Q: What does r2SCAN+rVV10 give for Rb2NiPdCl6 (Fm-3m)?
A: The ρ_calc is 3.93 g/cm^3, the E_compound − E_competing phases is 36 meV/atom and the crystal binding energy relative to isolated atoms is 3.38 eV per atom.

Task: estimate the r2SCAN+U+rVV10 result for Fe(OH)3·H2O (Pc).
Answer: ρ_calc 2.79 g/cm^3 and E_compound − E_competing phases 41 meV/atom

Task: estimate the r²SCAN result for Gd2Re3Ru (P63/mmc).
Answer: ρ_calc 14.53 g/cm^3, E_compound − E_competing phases -12 meV/atom, crystal binding energy relative to isolated atoms 6.33 eV per atom and electronic density of states at the Fermi level N(EF) 0.87 per eV per atom

Q: What does PBE give for ZrFe4Co6Au (P4/mmm)?
A: The ρ_calc is 9.47 g/cm^3, the E_compound − E_competing phases is 53 meV/atom, the crystal binding energy relative to isolated atoms is 5.03 eV per atom and the electronic density of states at the Fermi level N(EF) is 0.40 per eV per atom.

Q: What does r2SCAN+rVV10 give for BaCaP2O6 (P312)?
A: The ρ_calc is 3.57 g/cm^3 and the crystal binding energy relative to isolated atoms is 5.76 eV per atom.

Task: estimate the r2SCAN+rVV10 result for Rb3(OH)3·2H2O (Imm2).
Answer: ρ_calc 2.81 g/cm^3, E_compound − E_competing phases 48 meV/atom and crystal binding energy relative to isolated atoms 3.51 eV per atom

Q: What does r2SCAN+rVV10 give for SiH3Br (P21/c)?
A: The ρ_calc is 2.21 g/cm^3, the E_compound − E_competing phases is -12 meV/atom and the crystal binding energy relative to isolated atoms is 2.90 eV per atom.

Measurements on Cd(OH)2 (P-3m1) find a density of 4790 kg/m³ (trigonal, 288 K).
Q: What does r2SCAN+rVV10 give for hexagonal Cd(OH)2?
A: The ρ_calc is 5.01 g/cm^3, the E_compound − E_competing phases is -21 meV/atom and the crystal binding energy relative to isolated atoms is 3.53 eV per atom.

Task: estimate the r2SCAN+U result for LiCoMnO4 (Imma).
Answer: ρ_calc 4.73 g/cm^3 and E_compound − E_competing phases -33 meV/atom

Task: estimate the r2SCAN+U result for trirutile Cr2TeO6.
Answer: ρ_calc 5.79 g/cm^3 and E_compound − E_competing phases -124 meV/atom

In experiments on MnO2 (P42/mnm), the density is 5.026 g/cm³ (pyrolusite, specific gravity) and the cohesive energy is 4.4716 eV per atom (tetragonal, 0 K).
Task: estimate the r²SCAN result for beta-MnO2.
Answer: ρ_calc 5.25 g/cm^3 and crystal binding energy relative to isolated atoms 4.98 eV per atom

Q: What does r²SCAN give for Gd2CoGa8 (P4/mmm)?
A: The ρ_calc is 7.83 g/cm^3, the E_compound − E_competing phases is 20 meV/atom, the crystal binding energy relative to isolated atoms is 3.69 eV per atom and the electronic density of states at the Fermi level N(EF) is 0.32 per eV per atom.

Q: What does r²SCAN give for Y3B10C4 (Amm2) (no spin)?
A: The ρ_calc is 3.98 g/cm^3, the crystal binding energy relative to isolated atoms is 6.58 eV per atom and the electronic density of states at the Fermi level N(EF) is 0.17 per eV per atom.

Task: estimate the r²SCAN result for U10C2S3 (P-3m1).
Answer: ρ_calc 15.38 g/cm^3, E_compound − E_competing phases 60 meV/atom, crystal binding energy relative to isolated atoms 5.99 eV per atom and electronic density of states at the Fermi level N(EF) 1.64 per eV per atom

Q: What does r²SCAN give for LaAuZn (P63/mmc)?
A: The ρ_calc is 9.54 g/cm^3, the crystal binding energy relative to isolated atoms is 3.67 eV per atom and the electronic density of states at the Fermi level N(EF) is 0.634 per eV per atom.

Task: estimate the r2SCAN+rVV10 result for SrSe11O23 (Pm).
Answer: ρ_calc 4.30 g/cm^3, E_compound − E_competing phases 32 meV/atom and crystal binding energy relative to isolated atoms 3.70 eV per atom

Task: estimate the r²SCAN result for Mg3Mn3Fe10As8 (P4mm).
Answer: ρ_calc 6.37 g/cm^3, crystal binding energy relative to isolated atoms 3.78 eV per atom and electronic density of states at the Fermi level N(EF) 0.23 per eV per atom

Q: What does r²SCAN give for RhZn2 (Fddd)?
A: The ρ_calc is 9.54 g/cm^3, the E_compound − E_competing phases is 52 meV/atom, the crystal binding energy relative to isolated atoms is 3.17 eV per atom and the electronic density of states at the Fermi level N(EF) is 0.39 per eV per atom.

Q: What does PBE give for CsBaLuI6 (P-31c)?
A: The ρ_calc is 3.88 g/cm^3, the E_compound − E_competing phases is 16 meV/atom and the crystal binding energy relative to isolated atoms is 3.19 eV per atom.

Task: estimate the optB86b-vdW result for ordered Sn0.5Ge0.5S (R3m).
Answer: ρ_calc 4.76 g/cm^3 and E_compound − E_competing phases 52 meV/atom

Measurements on Mo3Be (Pm-3n) find a density of 8.425 g/cm³ (X-ray density).
Task: estimate the PBE result for Mo3Be (Pm-3n).
Answer: ρ_calc 8.70 g/cm^3, E_compound − E_competing phases 117 meV/atom, crystal binding energy relative to isolated atoms 5.67 eV per atom and electronic density of states at the Fermi level N(EF) 0.82 per eV per atom

In experiments on SrZrO3 (Pnma), the density is 5.48 g/cm³.
Task: estimate the r²SCAN result for SrZrO3 (Cmcm).
Answer: ρ_calc 5.41 g/cm^3, E_compound − E_competing phases 7 meV/atom and crystal binding energy relative to isolated atoms 6.79 eV per atom

Task: estimate the PBE result for LiMgCuSi (F-43m).
Answer: ρ_calc 3.65 g/cm^3, E_compound − E_competing phases 68 meV/atom, crystal binding energy relative to isolated atoms 2.97 eV per atom and electronic density of states at the Fermi level N(EF) 0.13 per eV per atom

Task: estimate the r2SCAN+U result for V2SiO4 (Fd-3m).
Answer: ρ_calc 4.61 g/cm^3 and E_compound − E_competing phases -58 meV/atom